DFT results

| Crystal | Symmetry | System | Theory | Surface energy [J/m2] |
|---|---|---|---|---|
| PSe | P21/c, No. 14 | (10-6)-oriented surface | r2SCAN+rVV10 | 0.14 |